Simulation summary

Formula	Symmetry	Method	Result
BaZn2N2	P-3m1	HSE06	computed band gap 1.82 eV
Dy2Mg2NiCuBi4	R3m	HSE06+D3	formation energy -0.61 eV/atom
tetragonal CuAlSi2P4	I-4, #82	DD-r2SCANH with spin-orbit coupling	excess of the least direct gap over the band gap by DD-r2SCANH 0.00 eV
monoclinic KBa2Ge3SbSe	C2/m, #12	r2SCAN+rVV10	formation energy -0.94 eV/atom